## monoclinic ZnSnAsSb (No. 9)
PBEsol results
remark: without LO-TO splitting
highest zone-center phonon frequency: 236 cm⁻¹

## Fe4Al3 (I4/mmm)
MEAM (force field) results
remark: without LO-TO splitting
highest zone-center phonon frequency: 358 cm⁻¹